rhombohedral PbZnTe2 [R3m]
functional: AM05
calculated smallest direct gap: 1.525 eV

monoclinic YSc2InN4 [P2/m]
functional: HSE06
calculated smallest direct gap: 1.873 eV

α-SnO [P4/nmm]
functional: rev-vdW-DF2
calculated smallest direct gap: 2.042 eV
expt.: smallest direct gap = 2.5 eV

tetragonal Ge9Si [I-4m2], -1.2% biaxial strain in the (001) plane
functional: GFN1-xTB (tight binding)
remark: doubtful: the gap is so narrow that the bands may be crossed or inverted
calculated smallest direct gap: 0.015 eV

Sb2Te3, nanosheet
functional: HSE06@PBE
calculated smallest direct gap: 1.157 eV

cubic InCl [Pm-3m]
functional: GLLB-SC
calculated smallest direct gap: 2.281 eV

rhombohedral Pb4SSeTe2 [R3m]
functional: B3LYP
calculated smallest direct gap: 2.199 eV

BiAlO3 [R3m], -1.2% biaxial strain in the (0001) plane
functional: HSE06@PBE
calculated smallest direct gap: 4.045 eV

4H-Ge [P63/mmc], +3% biaxial strain in the (10-10) plane, other dimensions held
functional: PBEsol0
calculated smallest direct gap: 0.809 eV

orthorhombic In4P3As [Amm2]
functional: LDA
calculated smallest direct gap: 0.397 eV

rhombohedral Sc2In2GaN5 [R3m], +0.5% biaxial strain in the (0001) plane
functional: PBEsol
calculated smallest direct gap: 1.459 eV

3C-SiC [F-43m], -3% biaxial strain in the (110) plane
functional: PBEsol0
calculated smallest direct gap: 6.034 eV
expt.: unstrained SiC (cubic, F-43m): smallest direct gap = 6.0 eV (300 K)

MoS2, sheet, +1.2% biaxial strain in its plane
functional: HSE06@PBE
calculated smallest direct gap: 2.162 eV

orthorhombic Ga3PAs2 [Imm2]
functional: LDA
calculated smallest direct gap: 0.821 eV

orthorhombic BaCaTi2O6 [Amm2]
functional: AM05
calculated smallest direct gap: 2.443 eV

orthorhombic Nb2O5 [Pbam], +1.5% biaxial strain in the (001) plane
functional: HSE06
calculated smallest direct gap: 3.916 eV
expt.: unstrained Nb2O5 (orthorhombic, Pbam): band gap = 3.5 eV